a mean-field microkinetic model on rev-vdW-DF2 (worse than guessing on published processes) run on three-step thermal ALD of Pt on the Pt(111) surface with sequential PtF6, HI and H2 exposures, doses: 10 Pa for 2 s then 100 Pa for 10 s then 100 Pa for 10 s, with 5 s purges (remark: this model missed its lab check; the precursor may go on decomposing, so the real window may end far lower; the film may be impure; by-products leave only because the model's crowding weakens their binding) finished: top of the ALD temperature window over a 50 to 400 °C sweep = 125 °C
a mean-field microkinetic model on r2SCAN+rVV10//rev-vdW-DF2 (worse than guessing on published processes) run on CoCp(CO)2 → H2O2 thermal ALD of Co on Co(0001), doses: 10 Pa for 2 s then 100 Pa for 10 s, with 5 s purges (remark: this model missed its lab check; the model has no sink for the precursor's carbon, so any that stays limits growth; no sign that the precursor is stable) finished: top of the ALD temperature window over a 50 to 400 °C sweep = 400 °C
a mean-field microkinetic model on rev-vdW-DF2 (worse than guessing on published processes) run on Rh-on-Rh(100) thermal ALD with Rh(C2H4)2(acac) dosed first, O3 second and H2 third, doses: 10 Pa for 2 s then 100 Pa for 10 s then 100 Pa for 10 s, with 5 s purges, acac: acetylacetonate (remark: this model missed its lab check; the model has no sink for the precursor's carbon, so any that stays limits growth; no sign that the precursor is stable; saturation is unsure, as dense layers rebuild the surface; the precursor may go on decomposing, so the real window may end far lower; the film may be impure) finished: top of the ALD temperature window over a 50 to 400 °C sweep = 400 °C
a mean-field microkinetic model on rev-vdW-DF2 (worse than guessing on published processes) run on thermal ALD cycle Ru(chd)(CO)3 / purge / HCOOH / purge for Ru on Ru(10-15), doses: 10 Pa for 2 s then 100 Pa for 10 s, with 5 s purges, chd: 1,3-cyclohexadiene (remark: this model missed its lab check; every site acts as a step edge in the model; the precursor already loosens a ligand as it lands; the model has no sink for the precursor's carbon, so any that stays limits growth; no sign that the precursor is stable; the precursor may go on decomposing, so the real window may end far lower; by-products leave only because the model's crowding weakens their binding) finished: top of the ALD temperature window over a 50 to 400 °C sweep = 75 °C